DFT results

formula, space group, case, functional, calculated band gap [eV]
CsAuMgTe2, No. 67, +3% biaxial strain parallel to (010), DFT-HSE06, 2.77
NbMoSi4, No. 12, -, optB88-vdW, 0.00
Zn3TaVO8, No. 36, -, DFT-HSE06, 4.81
ordered CaS0.5Se0.5, No. 160, -, DFT-HSE06, 3.14